## Ag3In3Te4I4 (P-4)
r2SCAN+rVV10, averaged at 300 K results
mean hole mass: 0.79 mₑ

## BiYS2I2 (No. 25)
r2SCAN+D4, averaged at 300 K results
mean hole mass: 0.97 mₑ

## CdHgO2 (No. 166)
r2SCAN+rVV10, averaged at 300 K results
mean hole mass: 1.25 mₑ

## rubidium bismuth molybdate (No. 49)
r2SCAN, averaged at 300 K results
mean hole mass: 0.97 mₑ

## Li4Bi2O5 (Cmcm)
r2SCAN, averaged at 300 K results
mean hole mass: 5.99 mₑ

## BiMnRb (No. 129)
r2SCAN+rVV10, averaged at 300 K results
mean hole mass: 0.76 mₑ

## TlLiSe (No. 62)
a calculation of effective masses (r2SCAN on HSE06's structure, without spin-orbit coupling) results
mean hole mass: 0.62 mₑ
density-of-states mass of the electrons: 0.95 mₑ
electron mass in the lightest direction: 0.32 mₑ
electron mass in the heaviest direction: 0.47 mₑ
electrons' distance to the next band at their edge: 0.02 eV
density-of-states mass of the holes: 1.10 mₑ

## InCrS3 (R3c)
r2SCAN, averaged at 300 K results
mean hole mass: 2.18 mₑ

## HfGeO4 (I41/a)
r2SCAN, averaged at 300 K results
mean hole mass: 3.31 mₑ

## Ba2ThPoO6 (P21/c)
r2SCAN, averaged at 300 K results
mean hole mass: 0.69 mₑ

## HfCuLiSe2S (No. 63)
r2SCAN, averaged at 300 K results
mean hole mass: 0.59 mₑ

## MnMgI4 (No. 166)
r2SCAN+rVV10, averaged at 300 K results
mean hole mass: 1.38 mₑ

## CaMn2N2 (P-3m1)
r2SCAN, averaged at 300 K results
mean hole mass: 0.75 mₑ

## Bi2S2IBr (No. 26)
r2SCAN, averaged at 300 K results
mean hole mass: 1.44 mₑ

## Cd7Se6Cl2 (P-4m2)
r2SCAN+rVV10, averaged at 300 K results
mean hole mass: 0.99 mₑ

## SnTa2O6 (P-31m)
r2SCAN+rVV10, averaged at 300 K results
mean hole mass: 0.65 mₑ

## Cu2ZnSnS4 (I-4)
r2SCAN, averaged at 300 K results
mean hole mass: 0.85 mₑ

## KAu (Fm-3m)
r2SCAN, averaged at 300 K results
mean hole mass: 2.69 mₑ

## HfSnO4 (Cmmm)
a calculation of effective masses (r2SCAN on HSE06's structure, without spin-orbit coupling) results
mean hole mass: 1.84 mₑ
density-of-states mass of the electrons: 0.37 mₑ
electron mass in the lightest direction: 0.35 mₑ
electron mass in the heaviest direction: 0.43 mₑ
electrons' distance to the next band at their edge: 2.01 eV
density-of-states mass of the holes: 1.79 mₑ

## Sr2AlSbO6 (P4/mmm)
a calculation of effective masses (r2SCAN on HSE06's structure, without spin-orbit coupling) results
mean hole mass: 1.39 mₑ
density-of-states mass of the electrons: 0.37 mₑ
electron mass in the lightest direction: 0.37 mₑ
electron mass in the heaviest direction: 0.41 mₑ
electrons' distance to the next band at their edge: 3.72 eV
density-of-states mass of the holes: 2.85 mₑ

## AuAgBr2 (No. 12)
r2SCAN, averaged at 300 K results
mean hole mass: 0.69 mₑ

## FeGa3As4 (P-4m2)
r2SCAN+rVV10, averaged at 300 K results
mean hole mass: 1.12 mₑ

## HgTl2SiS4 (No. 121)
a calculation of effective masses (r2SCAN on HSE06's structure, without spin-orbit coupling) results
mean hole mass: 1.42 mₑ
density-of-states mass of the electrons: 0.58 mₑ
electron mass in the lightest direction: 0.21 mₑ
electron mass in the heaviest direction: 1.01 mₑ
electrons' distance to the next band at their edge: 1.70 eV
density-of-states mass of the holes: 2.06 mₑ

## NbHfHS4 (No. 156)
r2SCAN+D4, averaged at 300 K results
mean hole mass: 0.45 mₑ

## LiSnN (R-3m)
r2SCAN+rVV10, averaged at 300 K results
mean hole mass: 1.34 mₑ

## lead selenide (No. 63)
r2SCAN+rVV10, averaged at 300 K results
mean hole mass: 0.23 mₑ
expt.: PbSe (Fm-3m): hole mass = 0.34 m_e (300 K)

## BaSbO2Cl (No. 63)
r2SCAN, averaged at 300 K results
mean hole mass: 3.16 mₑ

## Ca6SiN2Se (R32)
a calculation of effective masses (r2SCAN on HSE06's structure, without spin-orbit coupling) results
mean hole mass: 0.42 mₑ
density-of-states mass of the electrons: 0.62 mₑ
electron mass in the lightest direction: 0.37 mₑ
electron mass in the heaviest direction: 0.38 mₑ
electrons' distance to the next band at their edge: 0.00 eV
density-of-states mass of the holes: 0.52 mₑ

## wurtzite-derived zinc silicon nitride
r2SCAN, averaged at 300 K results
mean hole mass: 1.35 mₑ

## Mn2SeS (No. 166)
r2SCAN+rVV10, averaged at 300 K results
mean hole mass: 0.39 mₑ

## HgAg2SI2 (No. 36)
r2SCAN+D4, averaged at 300 K results
mean hole mass: 1.83 mₑ

## NaNbS3 (Pna21)
r2SCAN+rVV10, averaged at 300 K results
mean hole mass: 1.03 mₑ